One Ar atom in SiO2 glass of ordinary density modelled by the bond-switching method (lowest-energy interstitial site of one cell, centre 3.25 Å from the nearest pristine host atom, shortest contact with the host Ar···O 3.27 Å, static configuration) was studied in r2SCAN+rVV10 (remark: the glass is a bond-switching model), where its argon partial charge from Bader analysis equals 0.00 e, its maximum host-atom displacement equals 0.02 Å and its ΔE_strain of the amorphous host equals 0.00 eV.